{"compound": "AlCu3Sr2Ge4", "space_group": "P-4m2, No. 115", "method": "r²SCAN", "germanium 4p occupation number per atom": 3.4, "DOS-weighted average of E − EF over occupied Ge 4p states [eV]": -2.89}